When the initial uptake of tetrakis(dimethylamido)hafnium after the inhibitor (dimethylamino)trimethylsilane (100 Pa; a layer with a one-molecule gap in each cell wherever it stays) on bare Ru(0001) surface relative to amorphous HfO2 with 6.7 OH nm⁻² (under 10 Pa of precursor) is calculated with transition-state theory on optB88-vdW//r²SCAN+rVV10 (no better than guessing on published processes) (remark: r2SCAN+rVV10 missed its lab check on sticking probabilities; first steps on ideal surfaces, not a film's selectivity; one patch of a glass that a learned potential made; this approach missed its lab check on selectivity; uptake on HfO2 is rough; uptake on Ru(0001) may be too high), the log10 of the Ru(0001)/HfO2 uptake rate ratio at 150 °C is 0.0 and the log10 of the Ru(0001)/HfO2 uptake rate ratio at 250 °C is 0.1.